Computed values

transition-state theory on rev-vdW-DF2//r2SCAN+rVV10 (no better than guessing on published processes) run on pair of bare Cu(111) and, as its reference, amorphous SiO2 with 4.1 OH/nm², initial uptake of HfCl4 after the inhibitor trimethoxy(phenyl)silane (100 Pa; a layer with a one-molecule gap in each cell wherever it stays), precursor at 10 Pa (remark: this method missed its lab check on sticking probabilities; first steps on ideal surfaces, not a film's selectivity; one patch of a glass that a learned potential made; the limits are for a further step that takes 1 s or no time; the slab has a lower form; this approach missed its lab check on selectivity) finished: lower bound on log10(r_uptake on Cu(111) / r_uptake on SiO2) at 150 °C = -8.7, lower bound on log10(r_uptake on Cu(111) / r_uptake on SiO2) at 250 °C = -9.8, lower bound on log10(r_uptake on Cu(111) / r_uptake on SiO2) at 350 °C = -10.1, upper bound of log_10(r_Cu(111)/r_SiO2), r = uptake rate, at 150 °C = 0.1, upper bound of log_10(r_Cu(111)/r_SiO2), r = uptake rate, at 250 °C = 0.4, upper bound of log_10(r_Cu(111)/r_SiO2), r = uptake rate, at 350 °C = 0.9